Calculated properties

rev-vdW-DF2 gives an ordered monolayer of the carboxylic acid C19H38O2 (R-COOH → RCOO* + H*, R = octadecyl, H* on a surface anion) on pristine m-HfO2(-111) (2.29 molecules/nm², 1 per cell) a number of tail bonds in the gauche conformation of 0 per cell, an average number of bonds anchoring the adsorbate to the surface of 2 per molecule and a mean bonding distance between oxygen in the molecule and hafnium in the surface of 2.21 Å.
rev-vdW-DF2 gives an ordered monolayer of the amine C18H39N (R-NH2 → RNH2*, R = octadecyl) on bare Cu2O(111) surface (3.23 molecules/nm², 1 per cell) (remark: a non-stoichiometric surface may be more stable; includes a rearrangement of the surface) a number of tail bonds in the gauche conformation of 0 per cell, an average number of bonds anchoring the adsorbate to the surface of 1 per molecule and a distance from the adsorbed molecule's N to the surface Cu it is bonded to of 1.93 Å.
rev-vdW-DF2 gives an ordered monolayer of the thiol C18H38S (R-SH → RS* + ½ H2, R = octadecyl) on clean Cu(100) single-crystal surface (5.26 molecules/nm², 2 per cell) (remark: without the metal adatoms that real thiolates bind) a number of tail bonds in the gauche conformation of 0 per cell, an average number of bonds anchoring the adsorbate to the surface of 4 per molecule and a mean bonding distance between sulfur in the molecule and copper in the surface of 2.38 Å.
rev-vdW-DF2 gives an ordered monolayer of the thiol C8H18S (R-SH → RS* + ½ H2, R = octyl) on bare Rh(111) (4.02 molecules per nm², 1 per cell) a number of tail bonds in the gauche conformation of 0 per cell, an average number of bonds anchoring the adsorbate to the surface of 3 per molecule and a mean bonding distance between sulfur in the molecule and rhodium in the surface of 2.50 Å.